Computed values

Ruddlesden–Popper Sr$_4$V$_3$O$_{10}$, wavelength: 633, thickness: 10; r2SCAN+U; lowest principal plasma energy 0.01 eV; second-highest principal plasma energy divided by the highest 0.24; transparency bandwidth above the lowest plasmon energy 1.47 eV; reflectivity at 633 nm 15 %; localized surface plasmon resonance quality factor −ε$_1$/ε$_2$ at 633 nm 0.00; lightness L* 48